[HSE06] m-hafnia, Ta-H pair (Ta_Hf–H_i), charge -1, spin 1/2, about C1 symmetry, nucleus: Ta with 1 H at 1.79 Å and 7 O at 2.07 to 2.31 Å, part of the defect and with the most spin (remark: transition-metal guests' couplings missed their lab check; the orbital term is left out, and may be large; the isotropic part lacks core polarization; in a test radical the isotropic part was over 25% off the all-electron value): dipolar hyperfine coupling constant of ¹⁸¹Ta (T in A∥ = a_iso + 2T) = -70.0 MHz
[DD-PBE0 on HSE06 geometries] m-zirconium dioxide, Ga-Ta pair (Ga_Zr–Ta_Zr), charge +1, spin 1/2, about C1 symmetry, nucleus: Ta with 7 O at 1.95 to 2.26 Å, part of the defect, 4.1 Å from the atom with the most spin (remark: transition-metal guests' couplings missed their lab check; a lower, rearranged state exists; the isotropic part lacks core polarization): dipolar hyperfine coupling constant of ¹⁸¹Ta (T in A∥ = a_iso + 2T) = 0.26 MHz